First-principles data

| Formula | Symmetry | System | Functional | Remark | Result |
|---|---|---|---|---|---|
| Ti2Lu2O7 | C2/m | free holes | r²SCAN + spin-orbit coupling | - | peak relaxation-time-normalized power factor at 300 K 9.0 ×10¹⁰ W/(m K² s); peak relaxation-time-normalized power factor at 600 K 14 ×10¹⁰ W/(m K² s); peak relaxation-time-normalized power factor at 900 K 14 ×10¹⁰ W/(m K² s) |
| HgCu2GeTeSe3 | Cm | free holes | r²SCAN + spin-orbit coupling | The undoped crystal's own electrons and holes change the coefficient by 10 μV/K or more up to 10¹⁹ per cm³ at 300 K, up to 10²⁰ at 600 K and up to 10²⁰ at 900 K, and the second set's often at heavier doping and lower temperature too. Those values, of which some even have their sign reversed, hang on the overlap, and on giving electrons and holes the same relaxation time. r2SCAN can close a real gap. HSE06 gives these bands a gap of 0.38 eV | maximum PF/τ at 300 K with a Seebeck coefficient of at least 100 μV/K in magnitude 6.2 ×10¹⁰ W/(m K² s) |
| CsNa2Cl3·2H2O | C2/c | free holes | r²SCAN + spin-orbit coupling | - | peak relaxation-time-normalized power factor at 300 K 19 ×10¹⁰ W/(m K² s); peak relaxation-time-normalized power factor at 600 K 17 ×10¹⁰ W/(m K² s); peak relaxation-time-normalized power factor at 900 K 14 ×10¹⁰ W/(m K² s) |
| Hf3Ba2O8 | C2/m | electrons in the conduction band | HSE06 + spin-orbit coupling | - | maximum PF/τ at 300 K with a Seebeck coefficient of at least 100 μV/K in magnitude 7.3 ×10¹⁰ W/(m K² s) |